F_O (next to 2 Ru and 1 W) in RuWO5 (Amm2, #38) (5% F substitution) was studied in DFT-PBEsol, where its cell parameter a equals 3.732 Å, its unit-cell parameter b equals 3.921 Å, its lattice parameter c equals 12.35 Å, its mean dopant–neighbour distance over the 3 closest atoms equals 2.140 Å and its ΔV_atom/V_atom equals 0.832 %.